Formula & Space group & Case & Method & d$_{min}$(N-Mo) [Å] \\
\hline
Mo & Im-3m & Ti-N pair (Ti on Mo's site and interstitial N), separated by 2.15 Å, 4 host atoms adjacent to both, 5 Mo around N, 108-site supercell & r²SCAN & 1.93 \\